First-principles data

Crystal & Method & Remark & log10 of the stability constant at 25 °C \\
\hline
ligand exchange reaction [AlF$_{2}$(H$_{2}$O)$_{4}$]⁺ + F⁻ → [AlF$_{3}$(H$_{2}$O)$_{3}$] + H$_{2}$O in water & r²SCAN-D4/SMD//B3LYP-D4 with no outer waters & the same calculation in ωB97M-V/SMD missed its lab check; the method's mean absolute error on like measurements is 8.8 log units & 20.2 \\